DFT results

HSE06 run on Be2Mg2Se3Te (R3m, rhombohedral) (remark: doubtful) finished: electron band mass = 0.37 m_e
PBEsol run on Ga3BN2P2 (P-4m2, tetragonal) (remark: doubtful: the gap is so narrow that the bands may be inverted) finished: electron band mass = 0.13 m_e